First-principles data

We ran AM05 on tetragonal lanthanum digermanide (I4₁/amd) (with the lattice vectors of LaSi₂) and found that its mean density of states in a window of roughly ±0.2 eV centred on EF is 0.429 states/eV per atom. When cubic CoPt₃Si₈ (Pm-3m) is calculated with LDA, the volume per atom is 14.7 Å3/atom. We ran PBEsol on tetragonal ZrVRu₂ (P4/mmm) (remark: without LO-TO splitting) and found that its highest phonon wavenumber at q = 0 (without LO–TO splitting) is 296 cm⁻¹. When rhombohedral titanium(IV) nitride (R-3m) is calculated with PET-OMAD-S (machine-learned potential), the Voigt–Reuss–Hill shear modulus is 80.14 GPa, the Hill-averaged Young's modulus is 215.1 GPa, the C11 is 413.1 GPa, the C12 is 192.9 GPa, the C13 is 143.8 GPa and the C33 is 298.8 GPa. When CaMgS2 (P4/mmm) (+2.4% biaxial strain in the (001) plane) is calculated with HSE06, the volume per atom is 21.3 Å3/atom. When tetragonal Ga₄NAs₂Sb (I-42m) (1 GPa) is calculated with HSE06, the a is 5.506 Å, the lattice parameter c is 10.67 Å, the ρ is 5.794 g cm⁻³, the nearest-neighbor distance averaged over all atoms is 2.187 Å, the min. As–1NN distance is 2.448 Å and the longest center-to-vertex distance in the As coordination polyhedron is 2.448 Å. When cubic Mn₂FeGe (F-43m) is calculated with LDA (remark: doubtful), the magnetic moment is 0.51 μB/atom. We ran PBEsol on rhombohedral SrPd₂Au (R-3m) and found that its formation energy is -0.46 eV per atom.